{"formula": "zincblende InP", "case": "Ta_In center, charge q = 0, 2S = 2, n_def = 1×10²⁰ cm⁻³, T = 300 K, BTE-RTA", "xc": "r2SCAN + T-matrix and Boltzmann transport", "remark": "this method missed its lab check; leaves out scattering by the defect's spin or reorientation", "phonon frequency (below which 50% of the heat is carried) [THz]": 1.4, "phonon mean free path (below which 50% of the heat is carried) [nm]": 410}
{"formula": "B1 MgO", "case": "Ni_Mg center, charge q = 0, 2S = 2, n_def = 1×10²⁰ cm⁻³, T = 300 K, BTE-RTA", "xc": "r2SCAN + T-matrix and Boltzmann transport", "remark": "this method missed its lab check; leaves out scattering by the defect's spin or reorientation", "phonon frequency (below which 50% of the heat is carried) [THz]": 6.3, "phonon mean free path (below which 50% of the heat is carried) [nm]": 29}
{"formula": "cubic diamond (C)", "case": "Na_C center, defect density 1e20 cm-3, +1 charge state, 2 unpaired spins, 300 K, BTE-RTA, electron-phonon scattering not included", "xc": "PBEsol (partly with r2SCAN force constants) + T-matrix and Boltzmann transport", "remark": "the same calculation in r2SCAN missed its lab check on dopants that give free carriers; leaves out scattering by the defect's spin or reorientation; rough, as its spin state depends on the k-points; sensitive to a small gap between the defect's levels", "phonon frequency (below which 50% of the heat is carried) [THz]": 9.5, "phonon mean free path (below which 50% of the heat is carried) [nm]": 250}
{"formula": "beta-Si3N4", "sg": "P63/m", "case": "interstitial Al, charge +3, no free-carrier scattering, 1e20 defects/cm³, 300 K, relaxation-time approximation", "xc": "r2SCAN + T-matrix and Boltzmann transport", "remark": "this method missed its lab check on dopants that give free carriers; the defect's scattering is probably a little low; this method makes the pure crystal's conductivity far too high", "phonon frequency (below which 50% of the heat is carried) [THz]": 3.6, "phonon mean free path (below which 50% of the heat is carried) [nm]": 260}
{"formula": "zinc-blende InAs", "sg": "F-43m", "case": "Sc on In's site, neutral, 1e20 defects/cm³, 300 K, relaxation-time approximation", "xc": "HSE06 (partly with r2SCAN force constants) + T-matrix and Boltzmann transport", "remark": "the same calculation in r2SCAN missed its lab check", "phonon frequency (below which 50% of the heat is carried) [THz]": 0.98, "phonon mean free path (below which 50% of the heat is carried) [nm]": 380}
{"formula": "4H-SiC", "case": "Pt_Si center, 4H, hex. Si site, net charge +2, 1E+20 defects/cc, 300 K, relaxation-time approx., excl. free-carrier scattering", "xc": "PBEsol (partly with r2SCAN force constants) + T-matrix and Boltzmann transport", "remark": "the same calculation in r2SCAN missed its lab check on dopants that give free carriers; the defect's scattering is probably a little low; from a small supercell, whose images affect the defect strongly", "phonon frequency (below which 50% of the heat is carried) [THz]": 5.9, "phonon mean free path (below which 50% of the heat is carried) [nm]": 92}
{"formula": "alpha-Al2O3", "sg": "R-3c", "case": "Zn_Al center, defect charge -1, conc. 1E20 cm-3, temp. 300 K, relaxation-time approx., w/o free-carrier scattering", "xc": "PBEsol (partly with r2SCAN force constants) + T-matrix and Boltzmann transport", "remark": "the same calculation in r2SCAN missed its lab check on dopants that give free carriers; the defect's scattering is probably a little low", "phonon frequency (below which 50% of the heat is carried) [THz]": 4.3, "phonon mean free path (below which 50% of the heat is carried) [nm]": 41}
{"formula": "zinc indium gallium oxide (ZnInGaO4)", "sg": "R3m", "case": "Na_Zn center, ordered structure, -1 charge state, defect concentration 1×10²⁰ cm⁻³, 300 K, RTA, electron-phonon scattering neglected", "xc": "r2SCAN + T-matrix and Boltzmann transport", "remark": "this method missed its lab check on dopants that give free carriers; the defect's scattering is probably a little low; the change in the bonds probably reaches beyond the atoms calculated; the real, disordered material conducts heat much less well", "phonon frequency (below which 50% of the heat is carried) [THz]": 1.7, "phonon mean free path (below which 50% of the heat is carried) [nm]": 220}
{"formula": "wurtzite AlN", "sg": "P63mc", "case": "P_N center, defect charge q = 0, n_def = 1 × 10^20 cm^-3, T = 300 K, RTA solution", "xc": "r2SCAN + T-matrix and Boltzmann transport", "remark": "this method missed its lab check", "phonon frequency (below which 50% of the heat is carried) [THz]": 3.4, "phonon mean free path (below which 50% of the heat is carried) [nm]": 520}
{"formula": "diamond-cubic Ge", "sg": "Fd-3m", "case": "Zn_Ge center, defect charge -2, conc. 1E20 cm-3, temp. 300 K, relaxation-time approx., w/o free-carrier scattering", "xc": "PBEsol (partly with r2SCAN force constants) + T-matrix and Boltzmann transport", "remark": "the same calculation in r2SCAN missed its lab check on dopants that give free carriers; the host's gap nearly or wholly closes in this functional; sensitive to a small gap between the defect's levels", "phonon frequency (below which 50% of the heat is carried) [THz]": 1.1, "phonon mean free path (below which 50% of the heat is carried) [nm]": 590}
{"formula": "diamond cubic Si", "sg": "Fd-3m", "case": "I on Si's site, charge +1, no free-carrier scattering, 1e20 defects/cm³, 300 K, relaxation-time approximation", "xc": "r2SCAN + T-matrix and Boltzmann transport", "remark": "this method missed its lab check on dopants that give free carriers; rough, as its electronic state depends on the k-points", "phonon frequency (below which 50% of the heat is carried) [THz]": 1.5, "phonon mean free path (below which 50% of the heat is carried) [nm]": 230}
{"formula": "wurtzite BeO", "sg": "P63mc", "case": "Cl on O's site, charge +1, no free-carrier scattering, 1e20 defects/cm³, 300 K, relaxation-time approximation", "xc": "r2SCAN + T-matrix and Boltzmann transport", "remark": "this method missed its lab check on dopants that give free carriers; the defect's scattering is probably a little low", "phonon frequency (below which 50% of the heat is carried) [THz]": 8.3, "phonon mean free path (below which 50% of the heat is carried) [nm]": 56}
{"formula": "beta-Ga2O3", "sg": "C2/m", "case": "O vacancy, RTA at 300 K, 1×10²⁰ cm⁻³ defects in the +2 charge state, three-coordinate oxygen site bonded to two octahedral gallium atoms, without scattering by free carriers", "xc": "PBEsol (partly with r2SCAN force constants) + T-matrix and Boltzmann transport", "remark": "the same calculation in r2SCAN missed its lab check on dopants that give free carriers; the defect's scattering is probably a little low; a lower structure may have been missed; this charge state may not be the stable one", "phonon frequency (below which 50% of the heat is carried) [THz]": 1.9, "phonon mean free path (below which 50% of the heat is carried) [nm]": 59}
{"formula": "rutile GeO2", "case": "Al_Ge center, defect charge -1, conc. 1E20 cm-3, temp. 300 K, relaxation-time approx., w/o free-carrier scattering", "xc": "PBEsol (partly with r2SCAN force constants) + T-matrix and Boltzmann transport", "remark": "the same calculation in r2SCAN missed its lab check on dopants that give free carriers; the defect's scattering is probably a little low", "phonon frequency (below which 50% of the heat is carried) [THz]": 3.8, "phonon mean free path (below which 50% of the heat is carried) [nm]": 61}
{"formula": "cubic BAs", "sg": "F-43m", "case": "O on As's site, charge -1, 2 unpaired electrons, O relaxed off the site, no free-carrier scattering, 1e20 defects/cm³, 300 K, relaxation-time approximation", "xc": "r2SCAN + T-matrix and Boltzmann transport", "remark": "this method missed its lab check on dopants that give free carriers; leaves out scattering by the defect's spin or reorientation", "phonon frequency (below which 50% of the heat is carried) [THz]": 2.1, "phonon mean free path (below which 50% of the heat is carried) [nm]": 500}
{"formula": "wurtzite InN", "sg": "P63mc", "case": "300 K, relaxation-time approximation", "xc": "r2SCAN + Boltzmann transport (3- and 4-phonon and isotope scattering)", "phonon frequency (below which 10% of the heat is carried) [THz]": 0.75, "phonon frequency (below which 50% of the heat is carried) [THz]": 2.6, "phonon frequency (below which 90% of the heat is carried) [THz]": 4.8}
{"formula": "baddeleyite-type HfO2", "case": "H_i center, defect charge +1, conc. 1E20 cm-3, temp. 300 K, relaxation-time approx., w/o free-carrier scattering", "xc": "HSE06 (partly with r2SCAN force constants) + T-matrix and Boltzmann transport", "remark": "the same calculation in r2SCAN missed its lab check on dopants that give free carriers; the defect's scattering is probably a little low; the host's anharmonic force constants fit less well than usual", "phonon frequency (below which 50% of the heat is carried) [THz]": 2.3, "phonon mean free path (below which 50% of the heat is carried) [nm]": 42}
{"formula": "zincblende BP", "sg": "F-43m", "case": "Al_B center, defect charge q = 0, n_def = 1 × 10^20 cm^-3, T = 300 K, RTA solution", "xc": "PBEsol (partly with r2SCAN force constants) + T-matrix and Boltzmann transport", "remark": "the same calculation in r2SCAN missed its lab check", "phonon frequency (below which 50% of the heat is carried) [THz]": 3.5, "phonon mean free path (below which 50% of the heat is carried) [nm]": 970}
{"formula": "zincblende AlAs", "case": "Co_Al center, defect density 1e20 cm-3, -1 charge state, 3 unpaired spins, 300 K, BTE-RTA, electron-phonon scattering not included", "xc": "r2SCAN + T-matrix and Boltzmann transport", "remark": "this method missed its lab check on dopants that give free carriers; the defect's scattering is probably a little low; leaves out scattering by the defect's spin or reorientation", "phonon frequency (below which 50% of the heat is carried) [THz]": 2.0, "phonon mean free path (below which 50% of the heat is carried) [nm]": 280}
{"formula": "zincblende BN", "case": "As_N center, defect charge +2, conc. 1E20 cm-3, temp. 300 K, relaxation-time approx., w/o free-carrier scattering", "xc": "r2SCAN + T-matrix and Boltzmann transport", "remark": "this method missed its lab check on dopants that give free carriers; the defect's scattering is probably a little low; rough, as its electronic state depends on the k-points; the force constants are rough", "phonon frequency (below which 50% of the heat is carried) [THz]": 7.9, "phonon mean free path (below which 50% of the heat is carried) [nm]": 77}
{"formula": "cubic In2O3", "case": "Al_In center, RTA solution at 300 K, 1×10²⁰ uncharged defects per cm³ on S6 indium positions", "xc": "HSE06 (partly with r2SCAN force constants) + T-matrix and Boltzmann transport", "remark": "the same calculation in r2SCAN missed its lab check", "phonon frequency (below which 50% of the heat is carried) [THz]": 1.5, "phonon mean free path (below which 50% of the heat is carried) [nm]": 120}
{"formula": "zincblende Ge0.5Si0.5", "case": "Se_Ge center, ordered structure, +2 charge state, defect concentration 1×10²⁰ cm⁻³, 300 K, RTA, electron-phonon scattering neglected", "xc": "HSE06 (partly with r2SCAN force constants) + T-matrix and Boltzmann transport", "remark": "the same calculation in r2SCAN missed its lab check on dopants that give free carriers; from a small supercell, whose images affect the defect strongly; the real, disordered material conducts heat much less well", "phonon frequency (below which 50% of the heat is carried) [THz]": 1.9, "phonon mean free path (below which 50% of the heat is carried) [nm]": 870}
{"formula": "wurtzite GaN", "sg": "P63mc", "case": "N vacancy, defect charge +3, conc. 1E20 cm-3, temp. 300 K, relaxation-time approx., w/o free-carrier scattering", "xc": "PBEsol (partly with r2SCAN force constants) + T-matrix and Boltzmann transport", "remark": "the same calculation in r2SCAN missed its lab check on dopants that give free carriers; the defect's scattering is probably a little low; a lower structure may have been missed; this charge state may not be the stable one", "phonon frequency (below which 50% of the heat is carried) [THz]": 1.9, "phonon mean free path (below which 50% of the heat is carried) [nm]": 670}
{"formula": "zinc-blende GaP", "sg": "F-43m", "case": "V on Ga's site, neutral, 2 unpaired electrons, 1e20 defects/cm³, 300 K, relaxation-time approximation", "xc": "HSE06 (partly with r2SCAN force constants) + T-matrix and Boltzmann transport", "remark": "the same calculation in r2SCAN missed its lab check; leaves out scattering by the defect's spin or reorientation; from a small supercell, whose images affect the defect strongly", "phonon frequency (below which 50% of the heat is carried) [THz]": 1.9, "phonon mean free path (below which 50% of the heat is carried) [nm]": 620}